Calculated properties

compound	system	functional	remark	result
amorphous In-Ga-Zn-O (In:Ga:Zn = 4:2:3)	Zn atom (bonded to 5 O; to 4 O without the defect; 3.52 Å from the defect) at an O vacancy (charge +2; the missing O was bonded to 2 In, 1 Ga and 1 Zn; nearest metals Zn at 1.8 Å, Ga at 2.5 Å, In at 2.6 Å, In at 2.7 Å and Zn at 3.5 Å)	HSE06 on r2SCAN geometries	such values missed their lab check; a learned potential made the glass; the structure isn't a minimum in HSE06	C_Q(⁶⁷Zn) 5.1 MHz
amorphous GaZnO_x (Ga/Zn = 1/2)	Zn atom (bonded to 4 O; 3.90 Å from the defect) at an O vacancy (charge 0; the missing O was bonded to 1 Ga and 2 Zn; nearest metals Zn at 1.4 Å, Ga at 1.5 Å, Zn at 2.2 Å, Ga at 3.2 Å and Ga at 3.5 Å)	HSE06 on r2SCAN geometries	such values missed their lab check; a learned potential made the glass	C_Q(⁶⁷Zn) 30.8 MHz
amorphous In-Ga-Zn oxide (In:Ga:Zn = 2:1:1)	Zn atom (bonded to 4 O at 1.93 to 1.99 Å), defect-free, quenched sample 1	r2SCAN with semicore states	such values missed their lab check; a learned potential made the glass	C_Q(⁶⁷Zn) 15.2 MHz
amorphous In-Ga-Zn-O (In:Ga:Zn = 1:3:6)	Zn atom (bonded to 5 O; 3.36 Å from the defect) at an O vacancy holding one H (charge +1; as H on metal; the missing O was bonded to 1 In, 2 Ga and 1 Zn; nearest metals Ga at 1.8 Å, Zn at 1.9 Å, In at 2.6 Å, Ga at 2.9 Å and Ga at 3.3 Å)	LAK on r2SCAN geometries	such values missed their lab check; a learned potential made the glass; includes a lasting rearrangement of the glass	C_Q(⁶⁷Zn) 14.0 MHz
InGaZnO$_4$ (amorphous)	Zn atom (bonded to 4 O; 2.83 Å from the defect) at interstitial H (charge -1; as a hydroxyl; nearest metals Ga at 2.5 Å, In at 2.6 Å, Zn at 2.8 Å, Zn at 2.9 Å and In at 3.1 Å)	r2SCAN meta-GGA	such values missed their lab check; a learned potential made the glass; it may ionize in a larger cell; metals trap two of the electrons, and in HSE06 such forms are almost never as stable as charge +1	C_Q(⁶⁷Zn) 18.6 MHz; η$_Q$ 0.42
amorphous In-Ga-Zn oxide (In:Ga:Zn = 2:1:2)	Zn atom (bonded to 4 O and 1 H; to 4 O without the defect; 1.74 Å from the defect) at interstitial H (charge -1; as H on metal; nearest metals Zn at 1.7 Å, Zn at 1.7 Å, In at 2.7 Å, In at 3.2 Å and Zn at 3.4 Å)	LAK on r2SCAN geometries	such values missed their lab check; a learned potential made the glass; usually not the lowest form at this charge	C_Q(⁶⁷Zn) 17.7 MHz
amorphous In-Ga-Zn-O (In:Ga:Zn = 1:4:1)	Zn atom (bonded to 4 O; 3.45 Å from the defect) at interstitial H (charge +1; as a hydroxyl; nearest metals In at 2.4 Å, Ga at 2.5 Å, Ga at 2.6 Å, Ga at 2.8 Å and Ga at 3.0 Å)	LAK on r2SCAN geometries	such values missed their lab check; a learned potential made the glass	C_Q(⁶⁷Zn) 12.3 MHz
amorphous In-Ga-Zn-O (In:Ga:Zn = 3:1:1)	Zn atom (bonded to 5 O at 1.94 to 2.21 Å), defect-free quenched configuration #2	LAK on r2SCAN geometries	such values missed their lab check; a learned potential made the glass	C_Q(⁶⁷Zn) -14.1 MHz
amorphous In-Ga-Zn oxide (In:Ga:Zn = 1:3:2)	Zn atom (bonded to 4 O; to 5 O without the defect; 3.65 Å from the defect) at an O vacancy (charge 0; the missing O was bonded to 2 Ga and 1 Zn; nearest metals Ga at 1.5 Å, Ga at 1.8 Å, Zn at 2.7 Å, Ga at 3.4 Å and Zn at 3.5 Å)	LAK on r2SCAN geometries	such values missed their lab check; a learned potential made the glass	C_Q(⁶⁷Zn) 14.3 MHz
amorphous In-Ga-Zn-O (In:Ga:Zn = 5:1:3)	Zn atom (bonded to 3 O; to 4 O without the defect; 2.54 Å from the defect) at an O vacancy (charge +2; the missing O was bonded to 1 Ga and 2 Zn; nearest metals Zn at 2.4 Å, Zn at 2.5 Å, Ga at 2.7 Å, In at 2.9 Å and Ga at 3.4 Å)	r2SCAN meta-GGA	such values missed their lab check; a learned potential made the glass	C_Q(⁶⁷Zn) 57.5 MHz; η$_Q$ 0.26
amorphous In-Ga-Zn-O (In:Ga:Zn = 1:1:4)	Zn atom (bonded to 4 O and 1 H; to 5 O without the defect; 1.79 Å from the defect) at an O vacancy holding one H (charge +1; as H on metal; the missing O was bonded to 4 Zn; nearest metals Zn at 1.9 Å, Zn at 2.1 Å, Zn at 2.4 Å, Zn at 2.8 Å and Zn at 2.9 Å)	LAK on r2SCAN geometries	such values missed their lab check; a learned potential made the glass	C_Q(⁶⁷Zn) -9.2 MHz
amorphous In-Ga-Zn-O (In:Ga:Zn = 5:1:6)	Zn atom (bonded to 4 O; 3.84 Å from the defect) at an O vacancy holding one H (charge -1; as H on metal; the missing O was bonded to 2 In and 2 Zn; nearest metals Zn at 2.0 Å, Zn at 2.1 Å, In at 2.1 Å, In at 2.3 Å and In at 3.7 Å)	LAK on r2SCAN geometries	such values missed their lab check; a learned potential made the glass; metals trap two of the electrons, and in HSE06 such forms are almost never as stable as charge +1; includes a lasting rearrangement of the glass	C_Q(⁶⁷Zn) -21.3 MHz
amorphous In-Ga-Zn-O (In:Ga:Zn = 2:1:3)	Zn atom (bonded to 4 O at 1.90 to 2.11 Å), defect-free quenched configuration #1	r2SCAN with semicore states	such values missed their lab check; a learned potential made the glass	C_Q(⁶⁷Zn) 25.4 MHz
amorphous In-Ga-Zn oxide (In:Ga:Zn = 2:2:1)	Zn atom (bonded to 4 O at 1.90 to 2.18 Å), defect-free, quenched sample 5	HSE06 on r2SCAN geometries	such values missed their lab check; a learned potential made the glass	C_Q(⁶⁷Zn) -20.6 MHz
amorphous In-Ga-Zn-O (In:Ga:Zn = 3:1:2)	Zn atom (bonded to 4 O; 3.52 Å from the defect) at an O vacancy holding two H (charge +2; as one H on metal and a hydroxyl; the missing O was bonded to 1 In, 1 Ga and 2 Zn; nearest metals Zn at 1.7 Å, Ga at 2.0 Å, Zn at 2.1 Å, In at 3.0 Å and Ga at 3.4 Å)	HSE06 on r2SCAN geometries	such values missed their lab check; a learned potential made the glass; includes a lasting rearrangement of the glass	C_Q(⁶⁷Zn) 20.9 MHz
amorphous In-Ga-Zn-O (In:Ga:Zn = 1:2:1)	Zn atom (bonded to 4 O; 3.75 Å from the defect) at interstitial H (charge +1; as a hydroxyl; nearest metals Zn at 2.3 Å, Ga at 2.5 Å, In at 2.7 Å, Zn at 2.8 Å and Ga at 3.0 Å)	HSE06 on r2SCAN geometries	such values missed their lab check; a learned potential made the glass; includes a lasting rearrangement of the glass	C_Q(⁶⁷Zn) 18.9 MHz
amorphous In-Ga-Zn oxide (In:Ga:Zn = 1:1:2)	Zn atom (bonded to 4 O; 3.49 Å from the defect) at an O vacancy holding two H (charge 0; as two H on metals; the missing O was bonded to 1 In and 3 Zn; nearest metals Zn at 1.8 Å, In at 2.1 Å, Zn at 2.1 Å, Zn at 2.6 Å and Zn at 3.5 Å)	HSE06 on r2SCAN geometries	such values missed their lab check; a learned potential made the glass	C_Q(⁶⁷Zn) -15.2 MHz
amorphous In-Zn oxide (In:Zn = 1:5)	Zn atom (bonded to 4 O; 3.49 Å from the defect) at an O vacancy holding one H (charge -1; as H on metal; the missing O was bonded to 1 In and 3 Zn; nearest metals Zn at 1.8 Å, Zn at 2.2 Å, In at 2.3 Å, Zn at 2.5 Å and Zn at 3.1 Å)	r2SCAN meta-GGA	such values missed their lab check; a learned potential made the glass; it may ionize in a larger cell; metals trap two of the electrons, and in HSE06 such forms are almost never as stable as charge +1	C_Q(⁶⁷Zn) -19.5 MHz; η$_Q$ 0.42
amorphous InZnO_x (In/Zn = 1/1)	Zn atom (bonded to 4 O at 1.90 to 2.13 Å), defect-free quenched configuration #3	HSE06 on r2SCAN geometries	such values missed their lab check; a learned potential made the glass	C_Q(⁶⁷Zn) 24.5 MHz
amorphous InZnO_x (In/Zn = 1/2)	Zn atom (bonded to 4 O at 1.96 to 2.00 Å) (the highest in coupling of 3 such), defect-free quenched configuration #1	r2SCAN with semicore states	such values missed their lab check; a learned potential made the glass	C_Q(⁶⁷Zn) 23.3 MHz
amorphous GaZnO_x (Ga/Zn = 1/5)	Zn atom (bonded to 5 O at 1.92 to 2.30 Å), defect-free quenched configuration #1	r2SCAN with semicore states	such values missed their lab check; a learned potential made the glass	C_Q(⁶⁷Zn) -18.5 MHz
amorphous InZnO_x (In/Zn = 1/3)	Zn atom (bonded to 4 O; 3.48 Å from the defect) at interstitial H (charge -1; as H on metal; nearest metals Zn at 1.7 Å, Zn at 1.7 Å, Zn at 2.6 Å, Zn at 2.6 Å and Zn at 2.7 Å)	LAK on r2SCAN geometries	such values missed their lab check; a learned potential made the glass; usually not the lowest form at this charge	C_Q(⁶⁷Zn) 16.5 MHz